Task: estimate the PBE result for a neutral Mo-on-W antisite in MoW$_{2}$ [P$\bar{3}$m1, no. 164] (27-atom cell).
Answer: average outward displacement of the defect's nearest neighbors -0.002 Å and maximum atomic displacement in the host lattice 0.003 Å